DFT results

DD-PBE0 predicts that oxygen vacancy in amorphous indium–gallium–zinc oxide (In:Ga:Zn atomic ratio 4:1:1) (174-atom sample no. 5, Fermi level at the conduction band minimum, against ½O2) (remark: a learned potential made the glass; not checked against measurements) has a formation energy at the most stable site (charge 0) of 2.61 eV. HSE06 (relaxed in HSE06) predicts that interstitial H in amorphous In-Ga-Zn oxide (In:Ga:Zn = 1:2:1) (171-atom sample no. 5, Fermi level at the conduction band minimum, against ½H2) (remark: a learned potential made the glass; not checked against measurements) has a formation energy at the most stable site (charge +1) of -0.58 eV and a formation energy at the most stable site (charge -1, counting only the hydride at -1) of 0.05 eV. HSE06 (relaxed in HSE06) gives interstitial H in amorphous In-Ga-Zn oxide (In:Ga:Zn = 2:1:1) (171-atom sample no. 2, Fermi level at the conduction band minimum, against ½H2) (remark: a learned potential made the glass; not checked against measurements) a formation energy at the most stable site (charge +1) of -1.03 eV, a formation energy at the most stable site (charge -1, counting only the hydride at -1) of 0.67 eV and a formation energy at the most stable site (charge -1, as a hydroxyl beside two trapped electrons) of -0.26 eV. HSE06 (relaxed in HSE06) predicts that interstitial H in amorphous In-Ga oxide (In:Ga = 2:1) (180-atom sample no. 1, Fermi level at the conduction band minimum, against ½H2) (remark: a learned potential made the glass; not checked against measurements) has a formation energy at the most stable site (charge +1) of -1.27 eV, a formation energy at the most stable site (charge -1, counting only the hydride at -1) of 1.09 eV and a formation energy at the most stable site (charge -1, as a hydroxyl beside two trapped electrons) of 0.22 eV. HISS predicts that oxygen vacancy in amorphous indium–gallium–zinc oxide (In:Ga:Zn atomic ratio 1:1:2) (162-atom sample no. 1, Fermi level at the conduction band minimum, against ½O2) (remark: a learned potential made the glass; not checked against measurements; corrected for the glass's own relaxation) has a formation energy at the most stable site (charge +2) of 3.73 eV. DFT (r2SCAN) gives O-vacancy defect in a-InGaZnO$_{4}$ cooled at 270 K ps⁻¹ (mean over samples, Fermi level at the conduction band minimum, against ½O2) (remark: a learned potential made the glass; not checked against measurements) a formation energy at the most stable site (charge +2) of 1.96 eV and a formation energy at the most stable site (charge 0) of 2.57 eV. HISS predicts that hydrogen interstitial (H_i) in a-In-Ga-Zn-O with In:Ga:Zn = 2:1:3 (162-atom sample no. 6, Fermi level at the conduction band minimum, against ½H2) (remark: a learned potential made the glass; not checked against measurements) has a formation energy at the most stable site (charge +1) of -1.15 eV and a formation energy at the most stable site (charge -1, counting only the hydride at -1) of 0.56 eV. DFT (r2SCAN) predicts that hydrogen interstitial (H_i) in a-In-Ga-Zn-O with In:Ga:Zn = 2:2:1 (168-atom sample no. 8, Fermi level at the conduction band minimum, against ½H2) (remark: a learned potential made the glass; not checked against measurements) has a formation energy at the most stable site (charge +1) of -1.10 eV, a formation energy at the most stable site (charge -1, counting only the hydride at -1) of 0.81 eV and a formation energy at the most stable site (charge -1, as a hydroxyl beside two trapped electrons) of 0.47 eV. HISS gives hydrogen interstitial (H_i) in a-In-Ga-Zn-O with In:Ga:Zn = 1:4:1 (174-atom sample no. 8, Fermi level at the conduction band minimum, against ½H2) (remark: a learned potential made the glass; not checked against measurements; includes a lasting rearrangement of the glass) a formation energy at the most stable site (charge -1, as a hydroxyl beside two trapped electrons) of -0.62 eV. DD-PBE0 predicts that amorphous gallium zinc oxide (Ga:Zn = 1:5 in atomic ratio) with interstitial hydrogen (150-atom sample no. 6, Fermi level at the conduction band minimum, against ½H2) (remark: a learned potential made the glass; not checked against measurements; includes a lasting rearrangement of the glass) has a formation energy at the most stable site (charge -1, as a hydroxyl beside two trapped electrons) of 0.07 eV. hybrid DFT (HSE06) predicts that hydrogen interstitial (H_i) in a-In-Ga-Zn-O with In:Ga:Zn = 5:1:6 (162-atom sample no. 5, Fermi level at the conduction band minimum, against ½H2) (remark: a learned potential made the glass; not checked against measurements; the trap may ionise in a larger cell) has a formation energy at the most stable site (charge -1, as a hydroxyl beside two trapped electrons) of 0.06 eV. DFT (r2SCAN) gives amorphous indium zinc oxide (In:Zn = 1:5 in atomic ratio) with interstitial hydrogen (150-atom sample no. 1, Fermi level at the conduction band minimum, against ½H2) (remark: a learned potential made the glass; not checked against measurements; the trap may ionise in a larger cell) a formation energy at the most stable site (charge -1, as a hydroxyl beside two trapped electrons) of 0.42 eV. DD-PBE0 predicts that interstitial H in amorphous Ga2O3 (180-atom sample no. 7, Fermi level at the conduction band minimum, against ½H2) (remark: a learned potential made the glass; not checked against measurements) has a formation energy at the most stable site (charge +1) of 0.24 eV and a formation energy at the most stable site (charge -1, counting only the hydride at -1) of -0.21 eV. HSE06 (relaxed in HSE06) predicts that amorphous gallium zinc oxide (Ga:Zn = 5:1 in atomic ratio) with interstitial hydrogen (174-atom sample no. 4, Fermi level at the conduction band minimum, against ½H2) (remark: a learned potential made the glass; not checked against measurements) has a formation energy at the most stable site (charge +1) of -0.44 eV and a formation energy at the most stable site (charge -1, counting only the hydride at -1) of 0.23 eV. DFT (r2SCAN) predicts that interstitial H in amorphous Ga-Zn oxide (Ga:Zn = 2:1) (168-atom sample no. 6, Fermi level at the conduction band minimum, against ½H2) (remark: a learned potential made the glass; not checked against measurements; includes a lasting rearrangement of the glass) has a formation energy at the most stable site (charge -1, as a hydroxyl beside two trapped electrons) of 0.23 eV. DFT (r2SCAN) gives amorphous indium gallium oxide (In:Ga = 3:1 in atomic ratio) with interstitial hydrogen (180-atom sample no. 5, Fermi level at the conduction band minimum, against ½H2) (remark: a learned potential made the glass; not checked against measurements) a formation energy at the most stable site (charge +1) of -1.64 eV and a formation energy at the most stable site (charge -1, counting only the hydride at -1) of 1.18 eV. DFT (r2SCAN) predicts that interstitial H in amorphous In-Ga-Zn oxide (In:Ga:Zn = 10:1:1) (177-atom sample no. 7, Fermi level at the conduction band minimum, against ½H2) (remark: a learned potential made the glass; not checked against measurements; the trap may ionise in a larger cell; includes a lasting rearrangement of the glass) has a formation energy at the most stable site (charge -1, as a hydroxyl beside two trapped electrons) of 0.06 eV. DD-PBE0 predicts that interstitial H in amorphous In-Ga oxide (In:Ga = 1:5) (mean over samples, Fermi level at the conduction band minimum, against ½H2) (remark: a learned potential made the glass; not checked against measurements) has a formation energy at the most stable site (charge +1) of -0.14 eV and a formation energy at the most stable site (charge -1, counting only the hydride at -1) of -0.08 eV. HSE06 (relaxed in HSE06) predicts that amorphous indium zinc oxide (In:Zn = 1:2 in atomic ratio) with interstitial hydrogen (156-atom sample no. 7, Fermi level at the conduction band minimum, against ½H2) (remark: a learned potential made the glass; not checked against measurements; includes a lasting rearrangement of the glass) has a formation energy at the most stable site (charge -1, as a hydroxyl beside two trapped electrons) of 0.04 eV. DD-PBE0 predicts that hydrogen interstitial (H_i) in a-In-Ga-Zn-O with In:Ga:Zn = 3:2:1 (174-atom sample no. 3, Fermi level at the conduction band minimum, against ½H2) (remark: a learned potential made the glass; not checked against measurements) has a formation energy at the most stable site (charge +1) of -0.89 eV and a formation energy at the most stable site (charge -1, counting only the hydride at -1) of 0.65 eV. DFT (r2SCAN) predicts that interstitial H in amorphous In-Ga oxide (In:Ga = 1:2) (180-atom sample no. 7, Fermi level at the conduction band minimum, against ½H2) (remark: a learned potential made the glass; not checked against measurements) has a formation energy at the most stable site (charge +1) of -1.00 eV, a formation energy at the most stable site (charge -1, counting only the hydride at -1) of 0.66 eV and a formation energy at the most stable site (charge -1, as a hydroxyl beside two trapped electrons) of 0.39 eV. HISS gives hydrogen interstitial (H_i) in a-In-Ga-Zn-O with In:Ga:Zn = 3:1:2 (168-atom sample no. 5, Fermi level at the conduction band minimum, against ½H2) (remark: a learned potential made the glass; not checked against measurements) a formation energy at the most stable site (charge +1) of -0.70 eV, a formation energy at the most stable site (charge -1, counting only the hydride at -1) of 0.61 eV and a formation energy at the most stable site (charge -1, as a hydroxyl beside two trapped electrons) of 0.48 eV. HSE06 (relaxed in HSE06) gives hydrogen interstitial (H_i) in a-In-Ga-Zn-O with In:Ga:Zn = 1:3:2 (168-atom sample no. 2, Fermi level at the conduction band minimum, against ½H2) (remark: a learned potential made the glass; not checked against measurements) a formation energy at the most stable site (charge +1) of -0.67 eV and a formation energy at the most stable site (charge -1, counting only the hydride at -1) of 0.52 eV. DD-PBE0 gives an O vacancy in amorphous In-Zn oxide (In:Zn = 2:1) (168-atom sample no. 5, Fermi level at the conduction band minimum, against ½O2) (remark: a learned potential made the glass; not checked against measurements; corrected for the glass's own relaxation) a formation energy at the most stable site (charge +2) of 1.85 eV.